DFT results

τ-Co$_{21}$Zr$_2$B$_6$
functional: rVV10
magnetic moment: 0.67 μ_B/atom

hexagonal Co$_4$GePt (space group P$\bar{6}$m2), on the lattice of Co4GeSi
functional: r2SCAN
magnetic moment: 1.05 μ_B/atom

tetragonal V$_2$BiLaO$_8$ (space group I$\bar{4}$m2)
functional: PBE+U
magnetic moment: 0.00 μ_B/atom

rhombohedral NbCrN$_2$ (space group R$\bar{3}$m)
functional: LDA
magnetic moment: 0.46 μ_B/atom